Calculations on AlGa2ZnBa (I-4m2, tetragonal) with DFT-LDA yield a N(E) within ~0.2 eV of EF of 0.319 states/eV per atom. Calculations on CuRuHfSi2 (I-4m2, tetragonal) with HSE06 hybrid DFT yield a N(E) within ~0.2 eV of EF of 0.525 states/eV per atom. With r2SCAN meta-GGA, we obtain for CuV3 (Cmmm, orthorhombic) (under 20 GPa pressure) a N(E) within ~0.2 eV of EF of 0.783 states/eV per atom and a ⟨vF⟩ of 3.755 10⁵ m/s. With PBEsol+SOC, we obtain for Co2MnY2 (Immm, orthorhombic) a N(E) within ~0.2 eV of EF of 1.123 states/eV per atom, a largest atomic spin magnetic moment of 2.434 μB and a largest magnitude of the atomic orbital moment μL of 0.013 μB. Calculations on CdCu2GeSeTe3 (Cm, monoclinic) with SG4 yield a N(E) within ~0.2 eV of EF of 0.048 states/eV per atom. Calculations on MnP-type NiGe (under biaxial strain of +1.6% in the (010) plane) with vdW-DF2 yield a N(E) within ~0.2 eV of EF of 0.339 states/eV per atom. Calculations on AlRu2YSi (I4mm, tetragonal) with r2SCAN meta-GGA yield a N(E) within ~0.2 eV of EF of 0.301 states/eV per atom, an isotropically averaged Drude plasma energy of 2.166 eV, an in-plane Drude plasma frequency of 2.482 eV, an intraband plasma frequency ωp (E ∥ c) of 1.326 eV, an orientationally averaged ρλ figure of merit of 44.22 10⁻¹⁶ Ω m² and a (ρλ)_ab of 34.38 10⁻¹⁶ Ω m². Calculations on ZnAu2Sc (P4/mmm, tetragonal) with DFT-LDA yield a N(E) within ~0.2 eV of EF of 0.429 states/eV per atom and a ⟨vF⟩ of 6.894 10⁵ m/s. With r2SCAN meta-GGA, we obtain for Ru3Sn2Si (Cmmm) a N(E) within ~0.2 eV of EF of 0.304 states/eV per atom. With HSE06 hybrid DFT, we obtain for Pb3SiGe4 (Amm2, orthorhombic) (using the Sn3SiGe4 cell parameters) a N(E) within ~0.2 eV of EF of 0.079 states/eV per atom. Calculations on Sn2In (C2/m, monoclinic) with optB86b-vdW yield a N(E) within ~0.2 eV of EF of 0.531 states/eV per atom and a ⟨vF⟩ of 10.71 10⁵ m/s. Calculations on NbTaGe (Fmmm, orthorhombic) with r2SCAN meta-GGA yield a N(E) within ~0.2 eV of EF of 0.607 states/eV per atom. With HSE06 hybrid DFT, we obtain for Sc3N2 (R-3m, rhombohedral) a N(E) within ~0.2 eV of EF of 0.456 states/eV per atom. Calculations on CoLaBaO4 (I4mm, tetragonal) with PBEsol+SOC yield a N(E) within ~0.2 eV of EF of 0.384 states/eV per atom, a largest atomic spin magnetic moment of 1.966 μB and a largest magnitude of the atomic orbital moment μL of 0.069 μB. Calculations on SnFeLa3 (P4mm, tetragonal) with AM05 yield a N(E) within ~0.2 eV of EF of 0.558 states/eV per atom. Calculations on Al2In3N3As2 (R3m, rhombohedral) (under 1.5 GPa pressure) with AM05 yield a N(E) within ~0.2 eV of EF of 0.157 states/eV per atom. Calculations on NiHf3 (P4/mmm, tetragonal) with LDA+SOC yield a N(E) within ~0.2 eV of EF of 0.859 states/eV per atom and a ⟨vF⟩ of 3.113 10⁵ m/s. With DFT (PBEsol), we obtain for InGa3PSb3 (P3m1) (on the lattice of InGa3PAs3) a N(E) within ~0.2 eV of EF of 0.140 states/eV per atom. Calculations on CGe4Si (P3m1, trigonal) with r2SCAN meta-GGA yield a N(E) within ~0.2 eV of EF of 0.072 states/eV per atom. Calculations on AlB2 (P6/mmm) with HISS yield a N(E) within ~0.2 eV of EF of 0.101 states/eV per atom. Calculations on In7Sn2 (P-31m) (+0.8% biaxial strain in the (11-20) plane) with r2SCAN meta-GGA (remark: doubtful) yield a N(E) within ~0.2 eV of EF of 0.436 states/eV per atom. With DFT (PBEsol), we obtain for Ti3MoRu2 (Cmmm) a N(E) within ~0.2 eV of EF of 0.752 states/eV per atom, a Hill-averaged shear modulus GH of 89.12 GPa, a Young's modulus (Voigt–Reuss–Hill average) of 235.0 GPa, an isotropically averaged Drude plasma energy of 6.080 eV, an orientationally averaged ρλ figure of merit of 7.232 10⁻¹⁶ Ω m² and a Hill-averaged Poisson ratio of 0.319. Calculations on gray antimony (Sb) (biaxially strained by +3% in the (10-10) plane, cell otherwise fixed) with HSE06 hybrid DFT yield a N(E) within ~0.2 eV of EF of 0.046 states/eV per atom, an E(ε) − E(0) of 14.13 meV per atom and an average in-plane normal stress (+ tensile, − compressive) of 2.270 GPa. Calculations on Cr3Si-type Nb3Si (under biaxial strain of +2% in the (001) plane) with MS2 yield a N(E) within ~0.2 eV of EF of 1.282 states/eV per atom. Calculations on CuCaF6 (R-3, rhombohedral) (biaxially strained by +1.6% in the (0001) plane, cell otherwise fixed) with r2SCAN meta-GGA (remark: doubtful: the average over energy may be far from the value at the Fermi level itself, and can even change the other way) yield a N(E) within ~0.2 eV of EF of 0.660 states/eV per atom. Calculations on AgPdZrMg (F-43m, cubic) with HISS+SOC yield a N(E) within ~0.2 eV of EF of 0.612 states/eV per atom and a ⟨vF⟩ of 5.137 10⁵ m/s. With mBEEF, we obtain for TiIn (P4/mmm) a N(E) within ~0.2 eV of EF of 0.694 states/eV per atom and a ⟨vF⟩ of 4.141 10⁵ m/s. Calculations on AgZn2Nb (P4/mmm, tetragonal) (using the NbAu2Ag cell parameters) with HSE06 hybrid DFT yield a N(E) within ~0.2 eV of EF of 0.322 states/eV per atom and a ⟨vF⟩ of 6.758 10⁵ m/s. With DFT (PBEsol), we obtain for L12 TiAl3 (Pm-3m) (+0.5% biaxial strain in the (001) plane) a N(E) within ~0.2 eV of EF of 0.596 states/eV per atom, a ⟨vF⟩ of 5.170 10⁵ m/s, an E(ε) − E(0) of 0.546 meV per atom and an average in-plane normal stress (+ tensile, − compressive) of 1.101 GPa. With r2SCAN meta-GGA, we obtain for Cu3Ir (Pmmm, orthorhombic) a N(E) within ~0.2 eV of EF of 0.647 states/eV per atom, a ⟨vF⟩ of 4.838 10⁵ m/s, an isotropically averaged Drude plasma energy of 6.418 eV and an orientationally averaged ρλ figure of merit of 7.223 10⁻¹⁶ Ω m². Calculations on Al3CoSc3Ge2 (P-62m, hexagonal) (biaxially strained by +1.5% in the (10-10) plane, cell otherwise fixed) with DFT (PBEsol) yield a N(E) within ~0.2 eV of EF of 0.325 states/eV per atom, an E(ε) − E(0) of 6.080 meV per atom and an average in-plane normal stress (+ tensile, − compressive) of 3.786 GPa. Calculations on Ru2WNbTa2 (Cmmm, orthorhombic) with optB88-vdW yield a N(E) within ~0.2 eV of EF of 0.736 states/eV per atom.